## single Mg adatom at a close-packed step of Ta(110)
r2SCAN+rVV10 results
remark: this method missed its lab check on barriers; the slab's magnetism may be an artefact
edge-diffusion activation barrier at the lower step edge (hop mechanism): 0.150 eV
hopping barrier for interlayer transport down the step, measured from the upper-edge site: 0.596 eV

## W monomer at an A step (square microfacet) on Mg(0001)
RPBE results
remark: the same calculation in r2SCAN+rVV10 missed its lab check on barriers; the adatom is metastable, as it's lower once it enters or rearranges the surface
edge-diffusion activation barrier at the lower step edge (hop mechanism): 0.444 eV